Simulation summary

ωB97M-V//ωB97X-D3(BJ) run on gas-phase ion-pair formation e⁻ + Mo(allyl)2 → Mo(allyl)⁺ + allyl⁻ + e⁻ (remark: not checked against measurements; a ground state's spin is unsure) finished: thermochemical threshold energy at 0 K = 8.60 eV
PBE0-D3(BJ) on r²SCAN+rVV10 geometries run on BPSG with an atomic ratio B:P:Si = 3:2:14 (modeled as Si28B6P4O75), reaction Si-O + HF → Si-F + H-O of one molecule with one Si-O bond, single reaction site chosen for low E_product, 1.61 Å bond, first shell of attacked Si: 4 O, of leaving O: 1 B and 1 Si, θ(Si–O–B) = 130° (remark: barely checked against measurements; the glass is a bond-switching model; probably about 0.2 eV too low, to judge by coupled cluster on molecules) finished: transition-state energy (relative to the free gas and the empty glass) = 1.29 eV, activation barrier (from the molecule's lowest state beside the bond) = 1.46 eV
r²SCAN + Boltzmann transport run on C54 TiSi2(001) roughened by a compact island of about half a monolayer of its own atoms, 157 Å² surface cell, with a the shortest axis and c the longest (remark: this method missed its lab check on pure metals; the bare face reconstructs in this cell) finished: diffuseness 1 - p of electron scattering (share of drift momentum lost, 0 if specular) = 0.753, added resistivity times thickness per surface of a thick film (averaged over current directions) = 12.36 μΩ cm nm, added resistivity times thickness per surface of a thick film (current along [100]) = 13.44 μΩ cm nm, added resistivity times thickness per surface of a thick film (current along [010]) = 11.29 μΩ cm nm
binary-encounter-Bethe (BEB) theory on Hartree-Fock orbitals with an ωB97M-V threshold run on gaseous P(tBu), name: (tert-butyl)phosphorus (remark: not checked against measurements) finished: peak total electron-impact ionization cross section = 14.4 Å², electron energy at the peak of the ionization cross section = 69 eV
DD-r²SCAN run on diamond cubic elemental silicon, substitutional iron dopant (FeSi), M_tot = 3 μ_B at q = +1, M_tot = 4 μ_B at q = 0 (remark: the spin is unsure; such barriers missed their lab check, and real ones can be far lower) finished: Marcus capture barrier (hole capture at charge 0) = 0.01 eV
CCSD(T)//PBE0-D3(BJ) run on gas-phase reaction GaH2(NEtMe) → GaH3 + MeN=CHMe (remark: not checked against measurements) finished: reaction enthalpy at 298 K = 130.8 kJ/mol
ωB97M-V//ωB97X-D3(BJ) run on gas-phase dissociative electron attachment e⁻ + BMe2(iPr) → BMe2⁻ + iPr (remark: not checked against measurements) finished: thermochemical threshold energy at 0 K = 4.07 eV
DFT-HSE06 run on trigonal NaCu4S4 in P-3m1, r2SCAN lattice parameters and atomic positions finished: product ρλ of resistivity and mean free path (constant mean free path, along a) = 18.8 ×10⁻¹⁶ Ω m², product ρλ of resistivity and mean free path (constant mean free path, along c) = 2920 ×10⁻¹⁶ Ω m², product ρλ of resistivity and mean free path (constant mean free path, from the conductivity's mean over directions) = 28.1 ×10⁻¹⁶ Ω m²
HISS run on a regular O atom near the interface of amorphous HfO2 on amorphous In2O3, 4.2 Å into the amorphous In2O3 from interface 2, total charge +1, reaction: O-H → H on another O, sought towards the channel's middle (remark: one path at one site in one model; an end point may not be fully relaxed; may include a change elsewhere in the stack; not checked against measurements) finished: reverse barrier = 0.47 eV
r²SCAN+rVV10 run on Pca2_1 Hf0.5Zr0.5O2(111) ferroelectric capacitor with Ir(111) electrodes under short-circuit boundary conditions, 6 cation planes thick, ordered alloy, fcc Ir strained to fit the film, abrupt single-domain model, polarization counted from cubic fluorite, at the interface that the polarization points away from (remark: not checked against measurements) finished: distance from the film's outermost cations to the electrode's first plane = 2.95 Å, buckling of the electrode's first plane = 0.16 Å, Bader charge of the nearer half of the electrode = 0.71 e/nm², mean Bader charge of the film's outermost O = -1.21 e, greatest height of the film's O beyond its outermost cations = 1.02 Å
optB88-vdW//r²SCAN+rVV10 run on amorphous SiO2 film surface with an areal OH density of 4.1/nm², reaction [C2H3O2]* + Ru(C6H6)(chd) → [C2H3O2]Ru(C6H6)* + chd (Ru(C6H6)(chd) = (benzene)(1,3-cyclohexadiene)ruthenium) at a full inhibitor layer of acetic acid (bound by AcOH + OH* → C2H3O2* + H2O; 3.4 per nm²), supercell area of 1.45 nm² (remark: not checked against measurements; one patch of a glass that a learned potential made; the slab has a lower form) finished: reaction energy (from the separated reactants to the separated products) = 2.31 eV
DFT-r2SCAN run on amorphous InGaZnO4 of low density (5.24 g/cm³), Ga atom (with a share of the trapped electrons; neighbours O at 1.84, 1.87 and 1.99 Å; nearest metal Ga at 2.57 Å; 1.45 Å from the defect) at an O vacancy (charge 0; the missing O was bonded to 2 Ga and 1 Zn; nearest metals Ga at 1.4 Å, Ga at 1.6 Å, Zn at 2.2 Å, Ga at 3.3 Å and In at 3.3 Å) (remark: such values missed their lab check; a learned potential made the glass) finished: quadrupole coupling C_Q of ⁷¹Ga = 20.8 MHz, field-gradient asymmetry η = 0.48
ωB97X-D3(BJ) run on gaseous SbH2(iPr), name: dihydrido(isopropyl)antimony finished: Hirshfeld charge on the Sb atom = 0.18 e, Hirshfeld charge on each lone H on the central Sb = -0.06 e, Hirshfeld charge on the isopropyl ligand = -0.06 e
DFT-HSE06 run on Ga dangling bond with two As and one O back-bond near the Al2O3/Ga-terminated GaAs(001) interface, 0.8 Å into the GaAs from interface 1, the upper cation-terminated (001) face of GaAs against Al2O3, total charge 0, reaction: Ga-H + HF → Ga-F + H2 (remark: one path at one site in one model; the products have a lower arrangement; not checked against measurements) finished: energy of the final state relative to the neutral passivated site alone and HF in the gas = -0.28 eV
transition-state theory on optB88-vdW//r²SCAN+rVV10 run on clean (110) surface of tungsten, Mo(CO)6 adsorbed on a full inhibitor layer of bis(dimethylamino)dimethylsilane (bound by SiMe2(NMe2)2 → SiC4H12N* + C2H6N*; 1.3 per nm²), less one molecule per cell,, surface cell area 1.48 nm², p = 10 Pa (remark: not checked against measurements; the adsorbed molecule has taken so much charge that it has all but reacted; with estimated vibrations) finished: log10 of the equilibrium fractional coverage by the intact molecule, ignoring reactions (250 °C) = 0.0
harmonic transition-state theory on optB88-vdW//rev-vdW-DF2 run on bond scission of adsorbed SiHI that gives SiH* and I* on copper (111) (remark: the same calculation in rev-vdW-DF2 missed its lab check on barriers) finished: log10 of the forward rate constant in s⁻¹ (200 °C) = 11.5, log10 of the forward rate constant in s⁻¹ (300 °C) = 11.6, log10 of the forward rate constant in s⁻¹ (400 °C) = 11.7, log10 of the backward rate constant in s⁻¹ (300 °C, per site at unit coverages) = 8.3
DFT-HSE06 run on monoclinic HfO2 in P21/c, La on Hf's site next to interstitial H, net spin 2 μB at charge +2 and 1 μB at charge +1 (remark: the same atoms are lower as another defect; the host also self-traps holes; such energies were too low in their lab check) finished: vertical photoionization energy (hole release from charge +2) = 1.55 eV
LAK on r²SCAN geometries run on a-InGaZnO (In:Ga:Zn = 4:1:1), In atom (neighbours O at 2.05, 2.10, 2.12, 2.14 and 2.18 Å; nearest metal Zn at 2.99 Å; 2.8 Å from the defect) at interstitial H (charge 0; as H on metal; nearest metals Zn at 2.0 Å, In at 2.2 Å, Zn at 2.6 Å, In at 2.8 Å and In at 3.1 Å) (remark: a learned potential made the glass; the structure isn't a minimum in HSE06; this form is never the stable one in HSE06) finished: net s spin on the atom (in its PAW sphere) = -0.002 electrons, net p spin on the atom (in its PAW sphere) = -0.003 electrons, net d spin on the atom (in its PAW sphere) = -0.001 electrons
harmonic transition-state theory on RPBE//rev-vdW-DF2 run on the reaction cyclo[C(CH(CH)(CH2))CCHC(CH3)(O)CCH]* → CH3C(O)CCHC(CCH)CH(CH)CH2* on Ru(10-15) finished: log10 of the forward rate constant in s⁻¹ (200 °C) = 3.7, log10 of the forward rate constant in s⁻¹ (300 °C) = 5.5, log10 of the forward rate constant in s⁻¹ (400 °C) = 6.8, log10 of the backward rate constant in s⁻¹ (300 °C) = -2.9
r²SCAN + transition-state theory run on O vacancy in amorphous In–Zn–O with a cation ratio In:Zn of 2:1, sample-averaged (remark: a learned potential made the glass; not checked against measurements) finished: log10 of the defect's diffusivity in cm²/s (at 100 °C, Fermi level at the conduction band minimum, with trapping at charge 0) = -15.6, log10 of the defect's diffusivity in cm²/s (at 200 °C, Fermi level at the conduction band minimum, with trapping at charge 0) = -12.4, log10 of the defect's diffusivity in cm²/s (at 300 °C, Fermi level at the conduction band minimum, with trapping at charge 0) = -10.4, log10 of the defect's diffusivity in cm²/s (at 400 °C, Fermi level at the conduction band minimum, with trapping at charge 0) = -9.0
r²SCAN+rVV10 run on isolated Zn atom on free-standing monolayer 1H-MoS2 with one Nb-for-Mo substitution, at its final position after adsorption (remark: this method missed its lab check) finished: distance from the sheet's mid-plane = 3.10 Å
DD-r²SCAN run on beta-trisilicon tetranitride in P63/m, niobium at the silicon position (NbSi), lowest-energy structure taken separately for each charge (remark: not checked against measurements) finished: relaxation volume (charge +1, Fermi level at the valence band top) = 9.0 Å³, relaxation volume (charge +1, Fermi level at the conduction band bottom) = 11.2 Å³, slope of the formation energy with tensile biaxial strain in the (001) plane (charge +1, Fermi level at the valence band top) = -194 meV/%, slope of the formation energy with tensile strain under uniaxial stress along [100] (charge +1, Fermi level at the valence band top, minimum over orientations) = -95 meV/%, slope of the formation energy with tensile strain under uniaxial stress along [100] (charge +1, Fermi level at the valence band top, maximum over orientations) = -29 meV/%
DFT-r2SCAN run on Li on Ta's site in amorphous Ta4N5, mean over sites (remark: not checked against measurements; a learned potential made the glass; only 1 site gave a value; sites were chosen for an easy hop of the host's atom) finished: barrier to hop into a neighbouring Ta vacancy = 0.35 eV, activation energy of the vacancy hop relative to Ta's own (barrier difference less binding) = -0.37 eV
HSE06-D3(BJ)//r²SCAN+rVV10 run on 4H-SiC(000-1) with single-bilayer steps and hydrogen passivation everywhere but the reaction site, reaction SiH4(g) → SiH3* + H* (dissociative adsorption) at two neighbouring atoms of a step's edge (bare Si and bare Si), surface supercell of 2.62 nm² (remark: not checked against measurements; a structure isn't fully relaxed; its electronic state is in doubt) finished: adsorption energy before reaction (negative if bound) = -0.37 eV, reaction energy (from the separated reactants to the product) = -3.28 eV
DFT-r2SCAN run on amorphous In-Ga-Zn oxide (In:Ga:Zn = 5:1:3), O atom (bonded to 3 In and 1 Zn; 3.01 Å from the defect) at interstitial H (charge +1; as a hydroxyl; nearest metals Zn at 2.6 Å, In at 2.8 Å, Zn at 2.8 Å, In at 2.9 Å and Ga at 3.0 Å) (remark: not checked against measurements; a learned potential made the glass; includes a lasting rearrangement of the glass; without the cell's charged background, about 0.2 eV higher per unit of positive charge; with the core hole its sign may differ) finished: initial-state O 1s binding-energy shift (relative to its element's mean in the defect-free film) = -0.30 eV, initial-state O 1s binding-energy shift (relative to the same atom without the defect) = 0.07 eV
DFT-r2SCAN run on amorphous In-Ga mixed oxide with a molar In-to-Ga ratio of 1:2, O atom (bonded to 3 Ga at 1.79 to 2.00 Å), melt-quench model no. 2, without defects (remark: such values missed their lab check; a learned potential made the glass) finished: quadrupole coupling C_Q of ¹⁷O = 4.35 MHz, field-gradient asymmetry η = 0.40
r²SCAN+rVV10 run on clean Ge(001)-2×1, reaction SiH3Cl(g) → SiH2Cl* + H* (dissociative adsorption) at the two atoms of one dimer (bare Ge and bare Ge), 2.56 nm² cell finished: Si-Ge distance at the transition state (a bond that the reaction forms) = 2.59 Å, H-Ge distance at the transition state (a bond that the reaction forms) = 1.68 Å, Si-H distance at the transition state (a bond that the reaction breaks) = 1.78 Å, lower bound on the transition state's imaginary frequency = 146 cm-1
HSE06-D3(BJ)//r²SCAN+rVV10 run on clean AlN(11-20), reaction In (adatom) + Al (top layer) → In (top layer) + Al (adatom) (incorporation of an adatom), 1.07 nm² cell (remark: not checked against measurements) finished: incorporation energy (negative if favourable) = 2.76 eV
rev-vdW-DF2 run on Cp adsorbed on Si-terminated TaSi2(10-12) (remark: this method missed its lab check) finished: formation energy (against CH4(g) and H2(g)) = 5.19 eV
harmonic transition-state theory on optB88-vdW//rev-vdW-DF2 run on bond scission of adsorbed Al(CH3)F2 that gives Al(CH3)F* and F* on molybdenum (110) (remark: the same calculation in rev-vdW-DF2 missed its lab check on barriers) finished: log10 of the forward rate constant in s⁻¹ (200 °C) = 7.0, log10 of the forward rate constant in s⁻¹ (300 °C) = 8.1, log10 of the forward rate constant in s⁻¹ (400 °C) = 8.8, log10 of the backward rate constant in s⁻¹ (300 °C, per site at unit coverages) = 11.9, log10 of the reaction probability per collision from the gas (300 °C) = 0.0
r²SCAN+rVV10 run on amorphous SiOCN with 11 at.% H (Si40O40N18C10H14 model), one Ne atom, transition state, bottleneck of one cell, ring atoms: 7 Si, 2 N and 5 O, center to nearest atom of unperturbed glass: 1.73 Å, shortest contact: 2.31 Å for Ne–O (remark: the glass is a bond-switching model) finished: harmonic wavenumber of the guest with the glass held still (highest mode) = 360 cm-1, harmonic wavenumber of the guest with the glass held still (2nd highest mode) = 210 cm-1
ωB97M-V//ωB97X-D3(BJ) run on electron ionization of gaseous Co(CO)2(NO)(N2) with neutral loss of Co(CO)2(N2) to leave NO⁺ and 2 free electrons (remark: not checked against measurements; spin-contaminated) finished: thermochemical threshold energy at 0 K = 10.99 eV